Simulation summary

Crystal	Symmetry	Case	Functional	Remark	Result
cubic GeMn2Ti	Fm-3m, cubic	-	r2SCAN	-	volume per atom 14 A^3/atom
Ta5ZnGe2	I4/mcm	-	r2SCAN	-	√⟨v_F²⟩ 3.92 10⁵ m/s; ħω_p,a 3.30 eV; plasma frequency along the b axis 3.30 eV; plasma frequency for light polarized along c 2.84 eV
rhombohedral H2N6TiZr6	R-3m, rhombohedral	-	r2SCAN	-	shear modulus 134 GPa; Young's modulus E 339 GPa
monoclinic Dy6O12Re	P2_1/c, monoclinic	-	r2SCAN	-	bulk modulus B0 152 GPa
tetragonal AgBi4Cu3O4Se4	P-42m, tetragonal	-	r²SCAN+rVV10 with the gap of HSE06, with independent particles	-	film extinction coefficient at 248 nm 1.85; film refractive index at 248 nm 2.77
NiGe(BO3)2	R-3	temperature: 300, mass of: Ge, mass: 118.7	Boltzmann equation in r²SCAN+U, with Ge's mass set to 118.7	without scattering by spins	r2SCAN+U phonon thermal conductivity in the b direction at 300 K from the Boltzmann transport equation with one element's atomic mass changed 21.20 W m-1 K-1; κph ∥ c (300 K, phonon BTE, r2SCAN+U, mass of one atomic species changed) 15.09 W m-1 K-1
cubic Br6CdCs2Hg	Fm-3m, cubic	temperature: 600, bands: hse06, doping: 21	Boltzmann transport with scattering in proportion to the density of states (r²SCAN's bands fitted to HSE06's, with spin-orbit coupling)	-	thermoelectric power for 10²¹ holes/cm³ at 600 K assuming a relaxation time inversely proportional to the density of states 77 μV/K
monoclinic Cu2S2Se2SiZn	C2, monoclinic	-	HSE06	-	calculated Eg 2.1 eV